SevenNet-l3i5 (machine-learned potential) run on HfTa₃CN₃ (P3m1) finished: C44 = 128.1 GPa, Poisson's ratio from the Hill-averaged bulk and shear moduli = 0.325, vL (polycrystal) = 5.928 km s⁻¹, polycrystalline transverse sound velocity = 3.019 km s⁻¹, θD from elastic constants = 449.9 K
hybrid DFT (HSE06) run on Y₃Ru₂Au (P4/mmm) finished: C44 = 45.73 GPa, Poisson's ratio from the Hill-averaged bulk and shear moduli = 0.313, vL (polycrystal) = 4.343 km s⁻¹, polycrystalline transverse sound velocity = 2.266 km s⁻¹, θD from elastic constants = 275.3 K